Simulation summary

DFT-PBEsol gives Mg2WO5 (Cmcm, orthorhombic) (remark: doubtful: two programs disagree under PBEsol) a shear modulus (Hill average) of 54.23 GPa, a Young's modulus (Hill average) of 142.4 GPa, a Poisson's ratio (Hill average) of 0.313, a longitudinal speed of sound in a polycrystal of 6.074 km/s, a transverse speed of sound in a polycrystal of 3.172 km/s and an elastic Debye temperature of 461.1 K.